Simulation summary

crystal & case & theory & remark & TS energy vs. gas-phase reactant [eV] \\
\hline
dissociation of adsorbed HCHO into adsorbed CH2 and O on PF3-precovered Ru(0001) (2.9 PF3 per nm²) & simulation cell of 1.02 nm² in the surface plane & optB88-vdW//rev-vdW-DF2 & the same calculation in rev-vdW-DF2 missed its lab check on clean surfaces' barriers; any barrier to entering the layer is left out & -0.55 \\
the reaction HCHO* → HCO* + H* on Mo(110) precovered with 12.5 CO per nm² & 1.12 nm² cell & rev-vdW-DF2 & this method missed its lab check on clean surfaces' barriers; the barrier may be too high, as the path starts above the reactants' lowest state; any barrier to entering the layer is left out & -0.43 \\